crystal, system, theory, remark, result
oxygen vacancy in amorphous In–Ga–Zn–O (In:Ga:Zn = 1:1:2), average over sites, r2SCAN, "a learned potential made the glass; not checked against measurements; the RPA puts such levels lower in energy; some of its traps are shallow in r2SCAN, and may ionise in a larger cell", charge-state transition level (+2/0) under the CBM -0.18 eV
Cd_B–V_N complex in free-standing monolayer h-BN, -, r2SCAN+rVV10, the electrons may not be bound; the conduction band edge is a weakly bound state; such values missed their lab check, charge-state transition level (−1/−2) under the CBM -0.79 eV
a-In-Ga-Zn-O (In:Ga:Zn = 4:1:1) containing an O_i defect, "site whose q = 0 relaxed structure is a peroxide, In–O distances 2.15 and 2.37 Å to one O and 2.15, 2.28 and 2.38 Å to its partner", r2SCAN, "a learned potential made the glass; not checked against measurements, and a related check on crystals missed; the RPA puts such levels lower in energy; one site in one model; includes a lasting rearrangement of the glass", charge-state transition level (0/−2) under the CBM 0.62 eV
N on O's site in amorphous In-Zn oxide (In:Zn = 1:2), "at an O site originally bonded to Zn at 1.94 Å, In at 2.17 Å, In at 2.17 Å, Zn at 2.32 Å", HSE06 (relaxed in HSE06), "a learned potential made the glass; not checked against measurements, and a related check on crystals missed; one site in one model; includes a lasting rearrangement of the glass", charge-state transition level (+1/0) under the CBM 0.99 eV; charge-state transition level (0/−1) under the CBM 0.37 eV; charge-state transition level (+1/−1) referenced to the VBM 1.45 eV; charge-state transition level (+1/0) referenced to the VBM 1.14 eV; charge-state transition level (0/−1) referenced to the VBM 1.77 eV
N on O's site in amorphous Ga-Zn oxide (Ga:Zn = 1:1), "at an O site originally bonded to Ga at 1.86 Å, Ga at 1.87 Å, Zn at 1.93 Å", r2SCAN, "a learned potential made the glass; not checked against measurements, and a related check on crystals missed; a single hole may be bound too weakly; one site in one model", charge-state transition level (0/−1) under the CBM 0.96 eV; charge-state transition level (0/−1) referenced to the VBM 0.93 eV
a-In-Ga-Zn-O (In:Ga:Zn = 1:2:1) containing an O_i defect, "at a site where it rests at charge 0 as a peroxide ion, with O bonded to In at 2.11 Å, In at 2.21 Å, and O bonded to Zn at 2.03 Å, Zn at 2.21 Å, In at 2.25 Å", r2SCAN, "a learned potential made the glass; not checked against measurements, and a related check on crystals missed; a single hole may be bound too weakly; one site in one model", charge-state transition level (0/−1) under the CBM 0.33 eV; charge-state transition level (−1/−2) under the CBM 1.00 eV; charge-state transition level (0/−1) referenced to the VBM 1.30 eV; charge-state transition level (−1/−2) referenced to the VBM 0.62 eV
oxygen interstitial (O_i) in amorphous In2O3, average over sites, HSE06 (relaxed in HSE06), "a learned potential made the glass; not checked against measurements, and a related check on crystals missed; the RPA puts such levels lower in energy", charge-state transition level (0/−2) under the CBM 0.63 eV
Cl on O's site in amorphous Ga-Zn oxide (Ga:Zn = 1:2), "at an O site originally bonded to Ga at 1.85 Å, Zn at 2.01 Å, Zn at 2.01 Å, Zn at 2.10 Å", DD-PBE0, "a learned potential made the glass; not checked against measurements; one site in one model; one of its charges may have a lower form; may include the glass's own relaxation; the ion has left its site, so it's more like an interstitial near a neutral vacancy; includes a lasting rearrangement of the glass", charge-state transition level (+1/−1) under the CBM 0.41 eV
a-In-Ga-Sn-O (In:Ga:Sn = 4:1:1) containing an H_i defect, "structure 2, 155 atoms per cell", DD-PBE0, a learned potential made the glass; not checked against measurements, "+1/-1 charge-state transition level measured downward from the CBM (each charge at its preferred site, non-hydride configurations excluded at -1) -0.80 eV; thermodynamic (+1/-1) level measured downwards from the conduction band minimum, with the site optimized separately for each charge state -0.20 eV"
a-In-Ga-Zn-O (In:Ga:Zn = 3:2:1) containing an O_i defect, "at a site where it rests at charge 0 as a peroxide ion, with O bonded to Ga at 1.89 Å, Ga at 2.06 Å, and O bonded to Ga at 2.08 Å, In at 2.15 Å, In at 2.34 Å", r2SCAN, "a learned potential made the glass; not checked against measurements, and a related check on crystals missed; the RPA puts such levels lower in energy; one site in one model", charge-state transition level (0/−2) under the CBM 0.77 eV
F_O in low-density a-InGaZnO4 (5.24 g/cm³), O site originally coordinated by two Ga at 1.86 and 1.90 Å and two Zn at 2.03 and 2.27 Å, HSE06 (relaxed in HSE06), "a learned potential made the glass; not checked against measurements; one site in one model; one of its charges may have a lower form; the ion has left its site, so it's more like an interstitial near a neutral vacancy; includes a lasting rearrangement of the glass", charge-state transition level (+1/−1) under the CBM -0.37 eV
interstitial H in amorphous In-Al oxide (In:Al = 2:1), mean over sites, HISS, "a learned potential made the glass; not checked against measurements; some of its traps are shallow in r2SCAN, and may ionise in a larger cell", "charge-state transition level (+1/−1) under the CBM -0.24 eV; depth of the ε(+1/-1) transition level below the CBM, after any downhill hop at each charge -0.24 eV"
interstitial O in amorphous Ga-Zn oxide (Ga:Zn = 2:1), "at a site where it rests at charge 0 as a peroxide ion, with O bonded to Ga at 1.90 Å, and O bonded to Zn at 2.05 Å, Zn at 2.08 Å, Ga at 2.19 Å", DD-PBE0, "a learned potential made the glass; not checked against measurements, and a related check on crystals missed; one site in one model; includes a lasting rearrangement of the glass", charge-state transition level (0/−2) under the CBM 1.85 eV; charge-state transition level (0/−2) referenced to the VBM 2.66 eV
F occupying the oxygen site in amorphous 3:1:1 In-Ga-Zn oxide, "in place of an O atom that was bonded to four In atoms at 2.12, 2.24, 2.34 and 2.37 Å", DD-PBE0, "a learned potential made the glass; not checked against measurements; one site in one model; one of its charges may have a lower form; the ion has left its site, so it's more like an interstitial near a neutral vacancy; includes a lasting rearrangement of the glass", charge-state transition level (+1/−1) under the CBM -0.80 eV
N on O's site in amorphous In-Ga oxide (In:Ga = 1:5), "at an O site originally bonded to Ga at 1.86 Å, Ga at 1.89 Å, In at 2.08 Å", HISS, "a learned potential made the glass; not checked against measurements, and a related check on crystals missed; a single hole may be bound too weakly; one site in one model; includes a lasting rearrangement of the glass", charge-state transition level (+1/0) under the CBM 3.13 eV; charge-state transition level (+1/0) referenced to the VBM 1.13 eV
fluorine substituting for oxygen in amorphous indium gallium oxide with In:Ga = 2:1, "in place of an O atom that was bonded to four In atoms at 2.12, 2.15, 2.24 and 2.26 Å", HISS, a learned potential made the glass; not checked against measurements; one site in one model; one of its charges may have a lower form; it settled at another place or with other bonds; includes a lasting rearrangement of the glass, charge-state transition level (+1/−1) under the CBM -0.95 eV
an interstitial O2 molecule in amorphous In-Ga-Zn oxide (In:Ga:Zn = 3:1:2), mean over sites beside voids, r2SCAN, "a learned potential made the glass; not checked against measurements, and a related check on crystals missed", charge-state transition level (0/−1) under the CBM 0.26 eV
interstitial hydrogen in amorphous indium germanium oxide (In:Ge = 5:1), average over sites, HISS, "a learned potential made the glass; not checked against measurements; some of its traps are shallow in r2SCAN, and may ionise in a larger cell", "charge-state transition level (+1/−1) under the CBM -0.64 eV; depth of the ε(+1/-1) transition level below the CBM, after any downhill hop at each charge -0.65 eV"
"molecular O2 trapped interstitially in an amorphous In/Ga/Zn oxide, In:Ga:Zn = 1:4:1", "adjacent to a void, where the charge 0 state is a triplet O2 molecule with one O bound to In (2.50 Å) and one bound to no metal", HISS, "a learned potential made the glass; not checked against measurements, and a related check on crystals missed; one site in one model", charge-state transition level (0/−2) under the CBM 1.40 eV; charge-state transition level (0/−1) under the CBM 1.45 eV; charge-state transition level (−1/−2) under the CBM 1.35 eV